When Al₃Tc (Immm, No. 71) is calculated with r2SCAN+rVV10, the volume per atom is 14.4 Å^3/atom.
We ran r2SCAN+U on Mo₄Gd₂O₁₅ (P-1, No. 2) and found that its shear modulus of elasticity is 33 GPa and its Young modulus is 84 GPa.